{"compound": "ZrCl4 on non-crystalline SiO2 with 4.1 F per nm²", "system": "molecular adsorbate, areal density 0.69 nm⁻²", "method": "r2SCAN+rVV10", "remark": "one small patch, and a learned potential made the glass; the surface is metastable, as it has a lower form", "min. d(Zr–F), adsorbate Zr to surface F [Å]": 2.67, "maximum change in Zr–Cl bond length upon adsorption [Å]": 0.022}
{"compound": "Zr(NMe2)4 adsorbed on fluorinated monoclinic HfO2(-111), with 18.3 F per nm²", "system": "coverage 0.76 per nm², intact", "method": "r2SCAN+rVV10", "remark": "the surface is metastable, as it has a lower form; a bond of the surface opens", "min. d(Zr–F), adsorbate Zr to surface F [Å]": 2.26, "min. d(N–Hf), adsorbate N to surface Hf [Å]": 2.19, "maximum change in Zr–N bond length upon adsorption [Å]": 0.351, "maximum change in C–N bond length upon adsorption [Å]": 0.038, "maximum change in C–H bond length upon adsorption [Å]": -0.013}